With PET-MAD-S 1.6 (machine-learned potential), we obtain for In4Al2As3N3 [Cm] a longitudinal wave speed c_L in a polycrystal of 5.046 km/s, an isotropic aggregate V_S of 2.588 km/s and a Debye temperature from elastic constants of 321.8 K.